First-principles data

When K₆Mn₇O₁₈Sb₃ [P1̄] (gap: HSE06, wavelength: 589, thickness: 500) is calculated with r2SCAN+U, the theoretical Kane energy of the transition across the least direct gap is 0.00 eV.
When Cl₄I₃SbTi [P6₃mc] (gap: HSE06, wavelength: 589, thickness: 500) is calculated with r2SCAN+D4, the theoretical Kane energy of the transition across the least direct gap is 0.05 eV.
We ran DFT (r2SCAN) on Cu₆NaRbS₄ [P1̄] (gap: HSE06, wavelength: 589, thickness: 500) and found that its theoretical Kane energy of the transition across the least direct gap is 0.39 eV.
We ran r2SCAN+U on Fe₃Li₅O₈ [F222] (gap: HSE06, wavelength: 589, thickness: 500) and found that its theoretical Kane energy of the transition across the least direct gap is 0.02 eV.
When Na2Mn3Cl8 [R-3m] (gap: HSE06, wavelength: 589, thickness: 500) is calculated with r2SCAN+U+rVV10, the theoretical Kane energy of the transition across the least direct gap is 0.00 eV.
We ran r2SCAN+rVV10 on K2PdBr6 [Fm-3m] (gap: HSE06, wavelength: 589, thickness: 500) and found that its theoretical Kane energy of the transition across the least direct gap is 0.00 eV.
We ran r2SCAN+rVV10 on yttrium(III) telluride (Y₂Te₃) [Pnma] (gap: HSE06, wavelength: 589, thickness: 500) and found that its theoretical Kane energy of the transition across the least direct gap is 0.00 eV.
We ran DFT (r2SCAN) on GaTaO4 [Cmmm] (gap: HSE06, wavelength: 589, thickness: 500) and found that its theoretical Kane energy of the transition across the least direct gap is 0.00 eV.
When calcium hydride (CaH₂) [Fm3̄m] (gap: HSE06, wavelength: 589, thickness: 500) is calculated with r2SCAN+rVV10, the theoretical Kane energy of the transition across the least direct gap is 13.58 eV.
When BaIPSr [R3̄m] (gap: G0W0, wavelength: 450, thickness: 500) is calculated with DFT (r2SCAN), the theoretical Kane energy of the transition across the least direct gap is 0.37 eV.
When Cs₃O₃PS [P2₁/m] (gap: HSE06, wavelength: 589, thickness: 500) is calculated with DFT (r2SCAN), the theoretical Kane energy of the transition across the least direct gap is 0.54 eV.
We ran r2SCAN+rVV10 on BaCuSe₃Y [Cmcm] (gap: HSE06, wavelength: 589, thickness: 500) and found that its theoretical Kane energy of the transition across the least direct gap is 0.00 eV.
We ran r2SCAN+U on lanthanum chromate(V) (LaCrO₄) [P6₂22] (gap: HSE06, wavelength: 589, thickness: 500) and found that its theoretical Kane energy of the transition across the least direct gap is 0.00 eV.
When Rb2ZrO3 [Cmc21] (gap: G0W0, wavelength: 589, thickness: 500) is calculated with DFT (r2SCAN), the theoretical Kane energy of the transition across the least direct gap is 0.02 eV.
When ordered GeSe₀.₅S₀.₅ [Pmn2₁] (gap: HSE06, wavelength: 589, thickness: 500) is calculated with r2SCAN+rVV10, the theoretical Kane energy of the transition across the least direct gap is 0.12 eV.
When NaP₂RbZn₂ [P3̄m1] (gap: HSE06, wavelength: 589, thickness: 500) is calculated with DFT (r2SCAN), the theoretical Kane energy of the transition across the least direct gap is 5.58 eV.